r2SCAN+rVV10 predicts that SrS2(001) [I4/mcm] with a PtAs2(100) [Pa-3] overlayer has a work of separation of 1.65 J/m^2, a shortest interatomic distance across the interface of 2.22 Å and an interfacial dipole energy of -1.41 eV.
r2SCAN+rVV10 predicts that AgInS2(103) [I-42d] with a CuGaTe2(103) [I-42d] overlayer has a work of separation of 1.53 J/m^2, a shortest interatomic distance across the interface of 2.26 Å and a dipole at the interface of -0.75 eV.
r2SCAN+rVV10 predicts that BaMg2As2(0001) [P-3m1] with a CaF2(111) [Fm-3m] overlayer has a work of separation of 0.55 J/m^2, a shortest interatomic distance across the interface of 1.94 Å and an interfacial dipole energy of -0.48 eV.
r2SCAN+rVV10 gives RbHoS2(10-14) [R-3m] with a ZrSiO4(110) [I4_1/amd] overlayer a work of separation of 0.48 J/m^2, a shortest interatomic distance across the interface of 2.42 Å and an interfacial dipole energy of 0.91 eV.
r2SCAN+rVV10 gives MoO2(101) [P4_2/mnm] with a PrMg(111) [Pm-3m] overlayer a work of separation of 3.28 J/m^2 and a shortest interatomic distance across the interface of 1.97 Å.
r2SCAN+rVV10 predicts that Sn(100)/TiSi-terminated Ti5Si3(10−11) (Mn5Si3 structure) has a work of separation of 2.16 J/m^2, a W_adh (upper limit 2 × metal surface energy) of 1.19 J/m^2, a wetting angle of 0 ° and a metal–substrate distance of 1.47 Å.
r2SCAN+rVV10 predicts that Cu3NbS4(110) [P-43m] with a VRh3(110) [Pm-3m] overlayer (remark: this method failed a lab check: work of separation) has a work of separation of 2.77 J/m^2.
r2SCAN+rVV10 gives Re(0001) on ZrO2(100) (polar orthorhombic hafnia structure) (remark: this method failed a lab check: a work of adhesion's change between two substrates) a work of separation of 1.79 J/m^2, a W_adh (upper limit 2 × metal surface energy) of 1.79 J/m^2 and a wetting angle of 116 °.
r2SCAN+rVV10 predicts that ScTe(10-11) [P6_3/mmc] with a NbN(10-10) [P-6m2] overlayer has a work of separation of 1.96 J/m^2, a shortest interatomic distance across the interface of 2.08 Å and a contact potential difference Φ(film) − Φ(substrate) of 2.02 eV.
r2SCAN+rVV10 gives GeTe(11-20) [R3m] with a SrO(100) [Fm-3m] overlayer a work of separation of 0.37 J/m^2, a shortest interatomic distance across the interface of 3.47 Å and an interfacial dipole energy of -0.64 eV.
r2SCAN+rVV10 predicts that P-1 HfZrO4(001) [baddeleyite (001)] on Fm-3m BaF2(111) has a work of separation of 1.05 J/m^2, a shortest interatomic distance across the interface of 2.16 Å and an interfacial dipole energy of 1.76 eV.
r2SCAN+rVV10 predicts that Ni(111)/ZnTiO3(0001) (ilmenite structure) (remark: this method failed a lab check: a work of adhesion's change between two substrates) has a work of separation of 1.25 J/m^2, a W_adh (upper limit 2 × metal surface energy) of 1.25 J/m^2 and a wetting angle of 120 °.
r2SCAN+rVV10 predicts that WO3(001) [P4/nmm] with a Co(100) [Fm-3m] overlayer (remark: this method failed a lab check: work of separation) has a work of separation of 1.13 J/m^2.
r2SCAN+rVV10 gives GeTe(100) [Fm-3m] with a SrTiO3(100) [Pm-3m] overlayer a work of separation of 0.73 J/m^2, a shortest interatomic distance across the interface of 1.82 Å and an interfacial dipole energy of -2.23 eV.
r2SCAN+rVV10 gives Sr(001)/Al-terminated Ti2AlN(0001) (211 MAX structure) a work of separation of 1.29 J/m^2, a W_adh (upper limit 2 × metal surface energy) of 0.84 J/m^2, a wetting angle of 0 ° and a metal–substrate distance of 2.69 Å.
r2SCAN+rVV10 gives SrBiO3(10-1) [P2_1/c] with a CdZnTe2(100) [P-4m2] [zincblende (110)] overlayer a work of separation of 1.08 J/m^2, a shortest interatomic distance across the interface of 1.88 Å and an interfacial dipole energy of 0.74 eV.
r2SCAN+rVV10 gives SrCaGe(001) [Pnma] with a CdSe(10-10) [P6_3mc] overlayer a work of separation of 1.13 J/m^2, a shortest interatomic distance across the interface of 2.53 Å and an interfacial dipole energy of 1.88 eV.
r2SCAN+rVV10 predicts that Pd2Si(10-10) [P-62m] with a MoTe2(001) [P2_1/m] overlayer has a work of separation of 1.41 J/m^2, a shortest interatomic distance across the interface of 2.64 Å and a contact potential difference Φ(film) − Φ(substrate) of -0.06 eV.
r2SCAN+rVV10 predicts that TiSb2(110) [I4/mcm] with a Nb5Si3(101) [I4/mcm] overlayer has a work of separation of 2.80 J/m^2, a shortest interatomic distance across the interface of 2.55 Å and a contact potential difference Φ(film) − Φ(substrate) of -1.00 eV.
r2SCAN+rVV10 predicts that TiN(100) [Fm-3m] with a Ni3P(110) [I-4] overlayer has a work of separation of 2.46 J/m^2, a shortest interatomic distance across the interface of 1.96 Å and a contact potential difference Φ(film) − Φ(substrate) of 2.05 eV.
r2SCAN+rVV10 gives ThSiO4(110) [I4_1/amd] with a Sr2Si(100) [Pnma] overlayer a work of separation of 0.89 J/m^2, a shortest interatomic distance across the interface of 2.39 Å and an interfacial dipole energy of -0.97 eV.
r2SCAN+rVV10 gives Au(001)/ReB2(10−10) (rhenium diboride structure) a work of separation of 3.26 J/m^2, a W_adh (upper limit 2 × metal surface energy) of 2.79 J/m^2, a wetting angle of 0 ° and a metal–substrate distance of 2.05 Å.
r2SCAN+rVV10 predicts that Sb2Se3(100) [Pnma] with a BaSrTi2O6(110) [I4mm] [perovskite (100)] overlayer has a work of separation of 0.40 J/m^2, a shortest interatomic distance across the interface of 2.67 Å and an interfacial dipole energy of 0.41 eV.
r2SCAN+rVV10 predicts that Pr(0001) [P6_3/mmc] with a Fe4N(100) [Pm-3m] overlayer has a work of separation of 2.94 J/m^2, a shortest interatomic distance across the interface of 2.81 Å and a contact potential difference Φ(film) − Φ(substrate) of 0.84 eV.
r2SCAN+rVV10 gives F-43m ZrCoBi(110) on Fm-3m Li2Se(110) a work of separation of 1.25 J/m^2, a shortest interatomic distance across the interface of 2.59 Å and an interfacial dipole energy of 1.42 eV.
r2SCAN+rVV10 gives Pt2Si(112) [I4/mmm] with a Zr3Si(110) [P4_2/n] overlayer a work of separation of 4.18 J/m^2, a shortest interatomic distance across the interface of 2.65 Å and a contact potential difference Φ(film) − Φ(substrate) of -1.52 eV.
r2SCAN+rVV10 gives TaNi2(001) [I4/mmm] with a Ni3P(100) [I-4] overlayer a work of separation of 4.49 J/m^2, a shortest interatomic distance across the interface of 2.14 Å and a contact potential difference Φ(film) − Φ(substrate) of -0.42 eV.
r2SCAN+rVV10 predicts that IrO2(110) [P4_2/mnm] with a WN(10-10) [P-6m2] overlayer has a work of separation of 1.77 J/m^2, a shortest interatomic distance across the interface of 1.95 Å and a contact potential difference Φ(film) − Φ(substrate) of -1.02 eV.
r2SCAN+rVV10 gives RbNdO2(10-14) [R-3m] with an AlInAs2(001) [P-4m2] [zincblende (100)] overlayer a work of separation of 0.67 J/m^2, a shortest interatomic distance across the interface of 2.07 Å and an interfacial dipole energy of 1.84 eV.
r2SCAN+rVV10 gives Ba3V2O8(0001) [R-3m] with a LaSF(001) [P4/nmm] overlayer a work of separation of 0.28 J/m^2, a shortest interatomic distance across the interface of 3.32 Å and an interfacial dipole energy of 0.75 eV.
r2SCAN+rVV10 gives Sr3Ti2O7(001) [I4/mmm] with an YMg(100) [Pm-3m] overlayer (remark: this method failed a lab check: work of separation) a work of separation of 2.22 J/m^2.
r2SCAN+rVV10 predicts that Pb(111)/Sn-terminated SrSnO3(010) (orthorhombic perovskite structure) (remark: this method failed a lab check: a work of adhesion's change between two substrates) has a work of separation of 0.86 J/m^2, a W_adh (upper limit 2 × metal surface energy) of 0.86 J/m^2 and a wetting angle of 33 °.